Co occupying a Ni site at the coincidence-site-lattice Σ5 (210)[001] symmetric tilt boundary in fluorite NiSi2, solute on the Ni site 3.0 Å away from the interface plane, boundary area of 1.30 nm² per solute atom / DFT (r2SCAN) (remark: not checked against measurements) / ΔE_seg from a substitutional site in bulk NiSi2 (negative = attractive) 0.12 eV